Computed values

- initially bare InP(110), after adsorbing 1.4 N per nm², 1.47 nm² cell: r²SCAN+rVV10 (remark: a rebuilt layer, which a real surface needn't reach; this coverage is unstable against its neighbours, or a lower structure was missed; this method missed its lab check on level shifts) vacuum level offset between the modified and unmodified surfaces (modified minus unmodified), referenced to the bulk-like region of the slab 0.30 eV
- a single Au adatom on Ru(0001) under 3% of biaxial compression: RPBE (remark: not checked against measurements) lowest hopping diffusion barrier 0.079 eV
- SiO$_2$ layer on the 4H-SiC(11$\bar{2}$0) surface, C atom (bonded to 1 H at 1.10 Å and 3 Si at 1.85 to 1.86 Å; bonded to the added H; 0.7 Å into the 4H-SiC from the interface) at a Si vacancy with added 2 H (charge -1; spin moment 1 μB; 2.1 Å into the 4H-SiC from the interface) in a stack: PBEsol ΔSCF on HSE06 geometries (remark: atoms' shifts narrowly missed their lab check; one small model of the interface) initial-state contribution to the C 1s core-level shift relative to the same atom without the defect -0.84 eV, core-hole screening contribution to the C 1s shift with respect to the same atom in the absence of the defect 0.22 eV
- zinc-blende AlAs [F-43m], vacancy of As, net spin 1 μB at charge 0 and 0 μB at charge -1: DFT-HSE06 (remark: one charge is never the lowest (negative U); such values missed their lab check) PL FWHM (0 K, electron capture, initial charge 0) 0.23 eV, free-to-bound emission linewidth at 0 K (hole capture in charge state -1) 0.21 eV
- Nb on Te's site in free-standing monolayer 2H-MoTe2: DFT-HSE06 (remark: such values missed their lab check) (+1/0) thermodynamic transition level above the valence band edge 0.63 eV, donor ionization energy (+1/0) 0.94 eV, CTL (+1/0) w.r.t. vacuum -4.59 eV, acceptor ionization energy (0/−1) 1.13 eV, (0/−1) thermodynamic transition level below the conduction band edge 0.44 eV, CTL (0/-1) w.r.t. vacuum -4.09 eV
- van der Waals bilayer of MoSSe in AbA BcB registry with the Se sides of its two Se-Mo-S layers facing each other, biaxial strain ε = +4%, site order: bottom to top, uppercase = anion: rev-vdW-DF2 (remark: not checked against measurements) VBM relative to the vacuum level above -5.854 eV, E$_C$ − E$_{vac}$,top -5.207 eV
- surface reaction SiC(CH$_3$)(NCH$_3$)$_2$(ads) → Me-amd(ads) + Si(ads) on Ni(111), Me-amd: N,N'-dimethylacetamidinate: r²SCAN+rVV10//rev-vdW-DF2 (remark: the same calculation in rev-vdW-DF2 missed its lab check; the saddle has no imaginary mode on a rigid slab) E$_a$ from the adsorbed reactant 0.05 eV
- bare Ir(111), C atom (in C7H9; bonded to 2 H and 2 C) of the adsorbed product of the step Ru(EtCp)2 → Ru(EtCp)* + EtCp*, coverage 0.98 per nm²: PBEsol ΔSCF on r²SCAN+rVV10 geometries (remark: its lab check passed, but had no case like this; the product may have lower forms) E$_B$(C 1s) (E$_F$ = 0, calibrated to one experimental line) 284.65 eV